First-principles data

Task: estimate the RPBE//rev-vdW-DF2 result for the reaction Mo(N(CH3)2)4* + H* → Mo(N(CH3)2)3* + HN(CH3)2* on Mo(110) precovered with 11.4 H per nm² (surface cell area 1.75 nm²) (remark: the clean surface's cell may differ in width).
Answer: ΔΔE_TS (covered − clean, each vs. gas phase) 1.23 eV

Q: What does rev-vdW-DF2 give for the reaction Ru(C2H5)Cp(CO)2* → Ru(C2H5)Cp(CO)* + CO* on Ru(0001) precovered with 5.0 C2H5 per nm² (surface cell area 1.59 nm²) (remark: this method missed its lab check on clean surfaces' barriers; the layer rearranges into a higher form than its reference, and a lower one may exist; the search may have missed a lower arrangement of the layer; it binds differently on the clean surface)?
A: The ΔΔE_TS (covered − clean, each vs. gas phase) is 2.19 eV.

Task: estimate the rev-vdW-DF2 result for the reaction Rh(cod)(Cp)* + O* → Rh(cyclo[CH2CH2CHCHCH2CHCHCH])(Cp)* + OH* on Rh(111) precovered with 7.6 O per nm² (1.57 nm² cell, cod: 1,5-cyclooctadiene) (remark: this method missed its lab check on clean surfaces' barriers; the layer rearranges into a higher form than its reference, and a lower one may exist; the search may have missed a lower arrangement of the layer; the clean surface's cell may differ in width; it binds differently on the clean surface).
Answer: ΔΔE_TS (covered − clean, each vs. gas phase) 0.55 eV